Ca2BiGaO6 in P21/c | DFT (r2SCAN) | conduction-band effective mass along b: 0.53 mₑ | electron effective mass at 4° from the normal to the ab plane: 0.64 mₑ | electron effective mass me* at 4° from a: 0.79 mₑ
MnIn2Zr2S6 in C2/m | DFT (r2SCAN) | me*[100]: 0.47 mₑ | conduction-band effective mass along b: 1.3 mₑ | effective electron mass along c*: 6.5 mₑ
KTlSc2S4 in P-6m2 | DFT (r2SCAN) | effective mass of electrons in the (001) plane: 0.74 mₑ | me* along c: 2.5 mₑ
Rb2Bi2S3F2 in C2/m | r²SCAN+rVV10 | conduction-band effective mass along b: 0.15 mₑ | me*[100]: 0.48 mₑ
C6H6ONBr in P21 | r²SCAN+rVV10 | me*[100]: 4.9 mₑ | conduction-band effective mass along b: 13 mₑ | me* along c: 27 mₑ
YbCo4O8 in C2/m | r²SCAN+U | effective mass mn* for electrons 21° away from [101]: 24 mₑ
FrKBr2 in R-3m | r²SCAN+rVV10 | effective mass of electrons in the (001) plane: 0.36 mₑ | me* along c: 0.38 mₑ
Tl2Np2HfS6 in C2/m | r²SCAN+rVV10 | conduction-band effective mass along b: 0.60 mₑ | electron effective mass me* at 3° from a: 1.5 mₑ | electron effective mass at 3° from the normal to the ab plane: 3.0 mₑ